Computed values

When Mg5STe4 [Imm2] is calculated with r2SCAN, the CBM effective mass is 0.25 m_0.